monoclinic Cu<sub>2</sub>CdSnSTe<sub>3</sub> (Cm, #8); MACE-MPA-0 (machine-learned potential); heat of formation -0.28 eV atom⁻¹
tetragonal YCuGa<sub>5</sub> (P4/mmm, #123); r2SCAN-L; density of states within about 0.2 eV of the Fermi energy 0.384 states/eV per atom
tetragonal MgInBr<sub>2</sub>Cl (P4/mmm, #123), +2% uniaxial strain along [110]; HSE06; average Poisson strain -0.515 %
cubic PdCu<sub>4</sub>Sn (F-43m, #216); HSE06; heat of formation -0.12 eV atom⁻¹
tetragonal B<sub>7</sub>N<sub>4</sub>P<sub>3</sub> (I-4m2, #119); SCAN+rVV10 (remark: doubtful); m<sub>e</sub>* 0.79 m₀
orthorhombic sulfurous anhydride (Ima2, #46); PBEsol; lowest ω<sub>opt</sub>(Γ) (< 0 if imaginary) -30.07 cm⁻¹
monoclinic arsenic(II) sulfide (C2/m, #12); rVV10; density of states within about 0.4 eV of the Fermi energy 0.128 states/eV per atom
monoclinic ordered Hf<sub>0.5</sub>Ti<sub>0.5</sub>SeTe (P2/m, #10); HSE06+D3(BJ); heat of formation -1.14 eV atom⁻¹
In4GaAsP4 (Imm2); HISS+SOC; calculated minimum direct band gap 1.534 eV
monoclinic In<sub>3</sub>YSb<sub>2</sub>Te<sub>6</sub> (Cm, #8); PBEsol (remark: without LO-TO splitting); ω<sub>max</sub>(Γ) 160 cm⁻¹
tetragonal Ca<sub>3</sub>AlO<sub>4</sub>F (I4/mcm, #140); r2SCAN+D3(BJ)-ATM; directional harmonic mean hole mass ⟨1/m<sub>h</sub>*⟩⁻¹ 1.834 m₀
orthorhombic WVCSi (Pmm2, #25); PBEsol; heat of formation -0.12 eV atom⁻¹